Calculated properties

Formula; Space group; Case; Functional; Volume [Å³ per atom]
LaIrZn; P-6m2; +0.8% uniaxial strain parallel to [1-100]; DFT-r2SCAN; 22.0
In4Al4P3As5; Cm; -; DFT-PBEsol; 24.3